First-principles data

crystal  system  functional  remark  result
gas-phase formation of SiH2ClOCHO and HCl from SiH2Cl2 and HCOOH by protonolysis  -  transition-state theory with Eckart tunneling on PBE0-D3(BJ)//ωB97X-D3(BJ)  the same calculation in ωB97M-V missed its lab check on rates  log10 rate constant (cm3 molecule-1 s-1, 100 °C, high-P limit) -23.2; log10 rate constant (cm3 molecule-1 s-1, 200 °C, high-P limit) -21.4; log10 rate constant (cm3 molecule-1 s-1, 300 °C, high-P limit) -20.2; log10 rate constant (cm3 molecule-1 s-1, 400 °C, high-P limit) -19.3
amorphous In-Ga-O with In:Ga = 3:1  metal with a share of the trapped electrons at an O vacancy holding one H (charge -1; with two electrons trapped on metals)  r2SCAN ΔSCF  not checked against measurements; a learned potential made the glass; most sites may ionize in a larger cell; most sites are probably less stable than at charge +1  Ga 2p ΔBE spread (1σ over the 6 selected sites that are Ga) 0.27 eV
O loss from VOBr3⁺ to give VBr3⁺ in the gas phase  -  ωB97M-V//ωB97X-D3(BJ)  not checked against measurements; unsure, as CCSD(T) disagrees  energy of dissociation at 0 K 3.73 eV
one Al atom on free-standing monolayer h-BN with a four-atom hole (one N and its three neighbours) whose 6 rim atoms each carry one H  at the transition state for passing through  r2SCAN+rVV10  -  distance from the sheet's mid-plane 0.00 angstrom; net Bader charge of Al 0.33 e; Hirshfeld magnetic moment of Al 0.61 Bohr magnetons; N↑ − N↓ 1 Bohr magnetons; minimum Al–N separation 2.20 angstrom; E_def of the sheet 0.97 eV